First-principles data

Q: What does r2SCAN molecular dynamics give for one impact of a neutral 50 eV Ar atom on F-passivated 2×1 Si(100) surface with each dimer atom capped by a single F (incident along the normal, on a line that passes 1.31 Å from Si 2.5 Å below the top and 0.63 Å from Si 3.9 Å below the top, slab at 0 K, depths below the host's highest atom, negative above it) (remark: one trajectory, not a mean)?
A: The E_k(projectile) at t = 521 fs is 0.49 eV.

Task: estimate the r²SCAN result for an ordered alloy with Si substituting for 1 of 8 Ga atoms in GaAs [#216] (neutral Ga₇SiAs₈ supercell, space group F-43m, uniaxial tension along [111], all other stress components relaxed).
Answer: true stress in tension at 15% strain 11.5 GPa, true stress in tension at 17.5% strain 11.8 GPa, true stress in tension at 18.8% strain 11.7 GPa and true stress in tension at 20% strain 10.7 GPa

Task: estimate the r2SCAN+rVV10//rev-vdW-DF2 result for Zn(C₂H₅)₂* → Zn(C₂H₅)* + C₂H₅* on Mo(110) precovered with 10.7 F atoms/nm² (in-plane cell area 1.12 nm²) (remark: the same calculation in rev-vdW-DF2 missed its lab check on clean surfaces' barriers; the layer rearranges into a higher form than its reference, and a lower one may exist; an adsorbed state may be short-lived; the layer has a lower arrangement that the search missed; no saddle, as the path falls straight to the products).
Answer: forward barrier on the proposed reaction coordinate, measured from the adsorbed reactant 0.11 eV

Q: What does harmonic transition-state theory on rev-vdW-DF2 give for the reaction NH3* + F* → NH2* + HF* on Rh(111) precovered with 6.0 N per nm² (1.01 nm² cell) (remark: this method missed its lab check on clean surfaces' barriers; the layer rearranges into a lower form than its reference; the layer has a lower arrangement that the search missed)?
A: The log10(k_rev/s⁻¹) at 300 °C, per site at unit coverages is 8.1.

Q: What does RPBE//rev-vdW-DF2 give for Cu(P(CH3)3)Cp adsorbed on Al-terminated θ-CuAl2(001) (remark: the same calculation in rev-vdW-DF2 missed its lab check)?
A: The formation energy (against Cu(P(CH3)3)Cp(g)) is -0.47 eV and the reaction energy to form it from solid copper and gaseous CH₄, PH₃ and H₂ is 8.13 eV.

Q: What does r2SCAN+SOC + Boltzmann transport with a constant mean free path give for AlRhLi₂ [#216] (crystal structure from r2SCAN) (remark: the same calculation in r2SCAN missed its lab check; the mean Hall coefficient's sign depends on the scattering that is assumed)?
A: The ordinary low-field Hall coefficient R_H at 295 K (negative for electrons) is -0.234 ×10⁻¹⁰ m³/C.

Task: estimate the B3LYP-D4/C-PCM with no outer waters result for aqueous [Cu(C2H7NO)(H2O)4]²⁺ (octahedral, doublet, ligand bound by 1 alcohol OH and 1 amine N, protonated at coordinated alcohol O; ligand, in any protonation state: ethanolamine).
Answer: highest harmonic frequency 3840 cm^-1

Q: What does HSE06 give for a H interstitial (Hᵢ) in cubic CeO₂ (remark: r2SCAN misplaces the host's 4f levels; the host's gap may be too narrow; not checked against measurements)?
A: The (+/0) CTL above the VBM is 2.92 eV and the (+/0) CTL below the CBM is 0.71 eV.

Q: What does ωB97X-D3(BJ) give for gaseous InMe2F (name: fluorodimethylindium)?
A: The vibrational zero-point energy is 1.991 eV.

Task: estimate the ωB97M-V/SMD//B3LYP-D4 with 12 explicit outer waters plus a DLPNO-CCSD(T) correction found without them result for SiF(OH)₃(aq) + H₂O = SiF(OH)₄⁻ + H⁺ (remark: the same calculation in ωB97M-V/SMD missed its lab check; the method's mean absolute error on like measurements is 1.9 log units).
Answer: negative base-10 logarithm of the acid dissociation constant at 25 °C 8.8

Task: estimate the RPBE + defect scattering theory result for off-center W on the Si site in ZrSi₂ [#63] (Si site, Wyckoff 4c, nearest neighbor Si, d_NN = 2.39 Å) (remark: not checked against measurements).
Answer: direction-averaged residual resistivity per atomic percent in the dilute limit 36.8 μΩ cm per at.%

Q: What does r2SCAN on r2SCAN+rVV10 geometries give for Ta impurity replacing Hf at the 180° DW on (010) in the polar o-phase (Pca2_1) of HfO₂ (same tetragonal distortion in both domains, no polar-layer offset, q = +1, defect at nonpolar parent coordinates (0, 0, 0), 53 Å² of DW per defect, DW motion without O leaving its cation tetrahedron) (remark: not checked against measurements; uncorrected for its images' field, which can attract the wall)?
A: The barrier to the wall stepping through the defect in the more favorable direction is 0.416 eV, the energy barrier for the domain wall to step through the defect in the harder direction is 0.459 eV, the overall energy barrier for the domain wall to pass the defect, easier direction is 0.493 eV and the overall energy barrier for the domain wall to pass the defect, harder direction is 0.493 eV.

Task: estimate the CCSD(T)//ωB97X-D3(BJ) result for the gas-phase dissociative ionization e⁻ + SiH(CF3) → SiH⁺ + CF3 + 2 e⁻ (remark: not checked against measurements).
Answer: thermochemical threshold E_th(0 K) 10.96 eV

Q: What does DD-PBE0 on HSE06 geometries give for W at the Hf position (WHf) in m-HfO₂ (charge -1, spin 3/2, about C1 symmetry, nucleus: W with 7 O at 2.03 to 2.72 Å, part of the defect and with the most spin) (remark: transition-metal guests' couplings missed their lab check; the orbital term is left out, and may be large; the isotropic part lacks core polarization)?
A: The anisotropic ¹⁸³W hyperfine coupling constant b (A∥ = a + 2b) is 1.79 MHz.

Task: estimate the HSE06 on r2SCAN geometries result for an H atom (of a hydroxyl; nearest O at 0.982 and 1.83 Å; its O has In at 2.18 Å (which has 5 O), In at 2.19 Å (5 O)) at interstitial H (charge +1; as a hydroxyl; nearest metals In at 2.6 Å, In at 2.6 Å, In at 3.0 Å, In at 3.1 Å and In at 3.2 Å) in amorphous phase of In-Ga-Zn-O with 10:1:1 cation stoichiometry (remark: such values missed their lab check, which had only other elements; a learned potential made the glass; includes a lasting rearrangement of the glass).
Answer: ²H NMR quadrupolar coupling parameter C_Q 0.243 MHz and η (EFG) 0.08

Q: What does PBE0-D3(BJ) give for gaseous ReBr4 (remark: a ground state's spin is unsure)?
A: The permanent electric dipole moment is 0.00 D, the HOMO level is -6.70 eV, the computed E_gap (HOMO-LUMO) is 2.89 eV, the ZPVE is 8.3 kJ mol⁻¹, the standard-state entropy at 298 K is 425 J/(mol K) and the calculated harmonic wavenumber of the strongest IR absorption band is 263 cm^-1.